selenospinel Rh$_{2}$CuSe$_{4}$ | r²SCAN | computed band gap E$_{g}$: 0.00 eV [experiment: band gap = 0 eV (spinel, a metal, no gap)]